When the zirconium titanium oxide ZrTiO₄ in Cmmm, #65 (+0.8% (100) biaxial strain) is calculated with PBE, the elastic strain energy is 2.069 meV atom⁻¹ and the average in-plane normal stress (+ tensile, − compressive) is 3.770 GPa.

We ran PBEsol on α-BeO (+0.8% strain applied along the [0001] axis) and found that its elastic strain energy is 0.541 meV atom⁻¹ and its uniaxial stress (tension positive) is 3.537 GPa.

When Tl2ZnTiS4 in C2/m (+3% shear strain between [100] and [010]) is calculated with PET-MAD-S 1.6 (machine-learned potential), the elastic strain energy is 1.280 meV atom⁻¹ and the shear stress τ is 0.617 GPa.

When the tantalum titanium silicide TaTiSi₂ in R-3m, #166 (-2% (0001) biaxial strain) is calculated with PET-OMat-S (machine-learned potential), the elastic strain energy is 3.505 meV atom⁻¹ and the average in-plane normal stress (+ tensile, − compressive) is -1.823 GPa.